Computed values

compound  case  theory  remark  result
H migration toward the interior of RuAl at its Al/Ru-terminated (110) facet  1.3 × 10¹⁴ H atoms/cm², from the preferred subsurface site in the top 2.15 Å to the preferred site 2.15–4.3 Å deep, tunneling not included  rev-vdW-DF2 + harmonic transition-state theory  not checked against measurements  log10 of the rate constant in s⁻¹ (200 °C) 10.4; log10 of the rate constant in s⁻¹ (300 °C) 10.9; log10 of the rate constant in s⁻¹ (400 °C) 11.3
a-SiOₓ (x = 1.5, Si44O66 model)  reaction Si-O + HCl → Si-Cl + H-O of one molecule with one Si-O bond, one typical site, bond length 1.63 Å, attacked Si bound to 3 O and 1 Si, leaving O bound to 2 Si with a bond angle of 146°  transition-state theory on r2SCAN+rVV10  not checked against measurements; the glass is a bond-switching model; may be several orders of magnitude too high; rough, as the saddle's unstable mode wasn't resolved; the attacked bond doesn't fully break; no tunnelling or back reaction  log10 of the rate constant in s⁻¹ (once the molecule is beside the bond, 25 °C) -7.8; log10 of the rate per bond in s⁻¹ (in equilibrium with the gas at 1 bar, 25 °C) -18.7
hydrogenated amorphous silicon carbide (SiC:H) with 42% H (modelled as Si40C44H60)  reaction Si-Si + HBr → Si-Br + H-Si of one molecule with one Si-Si bond, at one 2.39 Å bond picked as typical, with the attacked Si bonded to 1 H, 2 C and 1 Si, and the leaving Si to 2 C and 2 Si at angles of 95°, 115° and 130° to the bond  transition-state theory on r2SCAN+rVV10  not checked against measurements; the glass is a bond-switching model; may be several orders of magnitude too high; the highest of 2 saddles; no tunnelling or back reaction  log10 of the rate constant in s⁻¹ (once the molecule is beside the bond, 25 °C) -17.3; log10 of the rate per bond in s⁻¹ (in equilibrium with the gas at 1 bar, 25 °C) -34.8
inward diffusion of H at the ferromagnetic Ni(111) surface  the most weakly bound atom of an adsorbed layer of 10.5 H atoms/nm² (5 per cell), with the others left on the surface, from its most stable site up to 2.15 Å deep to that 2.15 to 4.3 Å deep, no tunneling  rev-vdW-DF2 + harmonic transition-state theory  not checked against measurements  log10 of the rate constant in s⁻¹ (200 °C) 7.0; log10 of the rate constant in s⁻¹ (300 °C) 8.1; log10 of the rate constant in s⁻¹ (400 °C) 8.8
WO3 in the amorphous state  reaction W-O + H2 → W-H + H-O of one molecule with one W-O bond, representative scissile bond of 2.02 Å, attacked W center 5-fold coordinated by O, departing O 2-fold by W with a bond angle of 170°  transition-state theory on r2SCAN+rVV10  not checked against measurements; a learned potential made the glass; its cells are open ones, with large voids; may be several orders of magnitude too high; the search is unsure in glasses with a metal; reducing the cations instead may be far more favourable; rough, as the saddle's unstable mode wasn't resolved; the attacked bond doesn't fully break; no tunnelling or back reaction  log10 of the rate constant in s⁻¹ (once the molecule is beside the bond, 25 °C) -23.6; log10 of the rate per bond in s⁻¹ (in equilibrium with the gas at 1 bar, 25 °C) -25.4
non-crystalline SiCN hydrogenated to 21 at.% H (cell formula Si46N32C26H28)  reaction Si-H + HBr → Si-Br + H2 of one molecule with one Si-H bond, attack at Si bearing 1 H and 3 C, leaving H attached to 1 Si, at one 1.49 Å bond selected for a low-energy TS  transition-state theory on r2SCAN+rVV10  not checked against measurements; the glass is a bond-switching model; this glass's gap and easiest reactions may be those of defects; no tunnelling or back reaction  log10 of the rate constant in s⁻¹ (once the molecule is beside the bond, 400 °C) 7.6; log10 of the rate per bond in s⁻¹ (in equilibrium with the gas at 1 bar, 400 °C) 1.3; log10 of the rate constant in s⁻¹ (once the molecule is beside the bond, 900 °C) 10.0; log10 of the rate per bond in s⁻¹ (in equilibrium with the gas at 1 bar, 900 °C) 3.4
outward diffusion of N at the Al-terminated NiAl(100) surface  1.5 N atoms/nm², from its most stable site 2.15 to 4.3 Å deep to that up to 2.15 Å deep  RPBE + harmonic transition-state theory on rescaled rev-vdW-DF2 geometries and vibrations  not checked against measurements; run without spin, though it may be magnetic  log10 of the rate constant in s⁻¹ (200 °C) 9.7; log10 of the rate constant in s⁻¹ (300 °C) 10.3; log10 of the rate constant in s⁻¹ (400 °C) 10.7
outward diffusion of N at the ferromagnetic Co(0001) surface  5 N adatoms per cell (10.5 nm⁻²), the most weakly bound one resurfacing from its preferred site at most 2.15 Å deep to its preferred surface site while the rest remain adsorbed  RPBE + harmonic transition-state theory on rescaled rev-vdW-DF2 geometries and vibrations  not checked against measurements; metastable, as a structure with another adatom moved lies lower; a lower route may have been missed  log10 of the rate constant in s⁻¹ (200 °C) 3.7; log10 of the rate constant in s⁻¹ (300 °C) 5.3; log10 of the rate constant in s⁻¹ (400 °C) 6.4
outward C diffusion at Ti(0001)  1.9 C/nm², subsurface (≤ 2.15 Å deep) → surface, most stable site of each  r2SCAN+rVV10 + harmonic transition-state theory on rescaled rev-vdW-DF2 geometries and vibrations  the same calculation in rev-vdW-DF2 missed its lab check; magnetic, but relaxed without spin  log10 of the rate constant in s⁻¹ (200 °C) 3.6; log10 of the rate constant in s⁻¹ (300 °C) 5.3; log10 of the rate constant in s⁻¹ (400 °C) 6.5
outward diffusion of F at the Si-terminated PtSi(011) surface  axes b < a < c, the most weakly bound atom of an adsorbed layer of 5.1 F atoms/nm² (4 per cell), with the others left on the surface, from its most stable site 2.37 to 4.73 Å deep to that up to 2.37 Å deep  rev-vdW-DF2 + harmonic transition-state theory  not checked against measurements  log10 of the rate constant in s⁻¹ (200 °C) -0.4; log10 of the rate constant in s⁻¹ (300 °C) 1.9; log10 of the rate constant in s⁻¹ (400 °C) 3.5
fluorine in-diffusion at Ru(0001)  the most weakly bound atom of an adsorbed layer of 5.2 F atoms/nm² (3 per cell), with the others left on the surface, from its most stable site on the surface to that 2.15 to 4.3 Å deep  RPBE + harmonic transition-state theory on rescaled rev-vdW-DF2 geometries and vibrations  not checked against measurements; the saddle leads to a state with a displaced host atom; the saddle leads to a state with another adatom moved  log10 of the rate constant in s⁻¹ (200 °C) -69.8; log10 of the rate constant in s⁻¹ (300 °C) -55.6; log10 of the rate constant in s⁻¹ (400 °C) -45.6
chlorine in-diffusion at Cu(111)  2.0 Cl nm⁻², incorporation from the most stable surface site into the most stable subsurface site (2.15–4.3 Å deep)  BEEF-vdW + harmonic transition-state theory on rescaled rev-vdW-DF2 geometries and vibrations  not checked against measurements; a whole plane shifted sideways, so it may depend on the slab's size; the saddle leads to a state with a displaced host atom  log10 of the rate constant in s⁻¹ (200 °C) -35.6; log10 of the rate constant in s⁻¹ (300 °C) -27.3; log10 of the rate constant in s⁻¹ (400 °C) -21.4
H in-diffusion at the Ni-terminated δ-Ni2Si(100) surface  axes b < a < c, the most weakly bound atom of an adsorbed layer of 9.6 H atoms/nm² (5 per cell), with the others left on the surface, from its most stable site on the surface to that up to 2.15 Å deep, no tunneling  rev-vdW-DF2 + harmonic transition-state theory  not checked against measurements; metastable, as a structure with two adatoms bonded lies lower  log10 of the rate constant in s⁻¹ (200 °C) 0.1; log10 of the rate constant in s⁻¹ (300 °C) 2.4; log10 of the rate constant in s⁻¹ (400 °C) 4.0
hydrogen in-diffusion at W(100)  1.2 × 10¹⁴ H atoms/cm², from the preferred subsurface site in the top 2.15 Å to the preferred site 2.15–4.3 Å deep, tunneling not included  BEEF-vdW + harmonic transition-state theory on rescaled rev-vdW-DF2 geometries and vibrations  the same calculation in rev-vdW-DF2 missed its lab check  log10 of the rate constant in s⁻¹ (200 °C) 8.8; log10 of the rate constant in s⁻¹ (300 °C) 9.6; log10 of the rate constant in s⁻¹ (400 °C) 10.1
inward diffusion of F at the Al/Ir-terminated IrAl(110) surface  the most weakly bound atom of an adsorbed layer of 5.9 F atoms/nm² (3 per cell), with the others left on the surface, from its most stable site on the surface to that up to 2.15 Å deep  rev-vdW-DF2 + harmonic transition-state theory  not checked against measurements; a whole plane shifted sideways, so it may depend on the slab's size; the saddle leads to a state with another adatom moved  log10 of the rate constant in s⁻¹ (200 °C) -41.3; log10 of the rate constant in s⁻¹ (300 °C) -32.1; log10 of the rate constant in s⁻¹ (400 °C) -25.6
F migration toward the interior of NiSi at its Ni/Si-terminated (010) facet  lattice parameters ordered b < a < c, most weakly bound atom from the F adlayer of 5.2 atoms nm⁻² (3 per cell), remaining adatoms untouched on the surface, moving from its lowest-energy surface site down to its lowest-energy site at 0–2.15 Å depth  RPBE + harmonic transition-state theory on rescaled rev-vdW-DF2 geometries and vibrations  not checked against measurements; rough, as the saddle is mainly a motion of other atoms; the saddle leads to a state with a displaced host atom  log10 of the rate constant in s⁻¹ (200 °C) -30.4; log10 of the rate constant in s⁻¹ (300 °C) -22.9; log10 of the rate constant in s⁻¹ (400 °C) -17.6